the gas-phase dissociative electron attachment e⁻ + CHCl2Br → CHClBr⁻ + Cl by ωB97M-V//ωB97X-D3(BJ) (remark: not checked against measurements) -> reaction threshold energy from thermochemistry at 0 K 1.65 eV
gas-phase electron-impact dissociative ionization IrH2F + e⁻ → F⁺ + IrH2 + 2e⁻ by B2GP-PLYP-D3(BJ)//ωB97X-D3(BJ) (remark: not checked against measurements) -> reaction threshold energy from thermochemistry at 0 K 21.34 eV
IrH(PF3)⁻ formation through loss of neutral PF3 in DEA to gaseous IrH(PF3)2 by ωB97M-V//ωB97X-D3(BJ) (remark: not checked against measurements; includes a large, rough spin-orbit shift) -> reaction threshold energy from thermochemistry at 0 K -0.37 eV
gas-phase dissociative electron attachment e⁻ + SiMe3(nPr) → SiMe2(nPr) + CH3⁻ by B2GP-PLYP-D3(BJ)//ωB97X-D3(BJ) (remark: not checked against measurements) -> reaction threshold energy from thermochemistry at 0 K 3.92 eV
the gas-phase dissociative ionization e⁻ + Fe(OH)(Me-amd) → Fe(Me-amd)⁺ + OH + 2 e⁻, Me-amd: N,N'-dimethylacetamidinato by ωB97M-V//ωB97X-D3(BJ) (remark: not checked against measurements) -> reaction threshold energy from thermochemistry at 0 K 10.57 eV
gas-phase ion-pair dissociation e⁻ + SiCl2(OSiH3) → SiCl(OSiH3)⁺ + Cl⁻ + e⁻ by CCSD(T)//ωB97X-D3(BJ) (remark: not checked against measurements) -> reaction threshold energy from thermochemistry at 0 K 8.31 eV
gas-phase dissociative ionization e⁻ + Sn(OH)(dmap) → Sn(dmap) + OH⁺ + 2 e⁻, dmap: 1-dimethylamino-2-propoxo by B2GP-PLYP-D3(BJ)//ωB97X-D3(BJ) (remark: not checked against measurements) -> reaction threshold energy from thermochemistry at 0 K 17.07 eV
NbOBr + Br⁻ channel of DEA to gaseous NbOBr2 by B2GP-PLYP-D3(BJ)//ωB97X-D3(BJ) (remark: not checked against measurements) -> reaction threshold energy from thermochemistry at 0 K 1.05 eV